SiH(CH3)3 on Si/Ir(111) at an Si precoverage of 7.8 atoms/nm², 1.03 nm² cell
functional: rev-vdW-DF2
carbon–silicon bond length in the adsorbate: 1.88 angstrom
silicon–hydrogen bond length in the adsorbate: 1.51 angstrom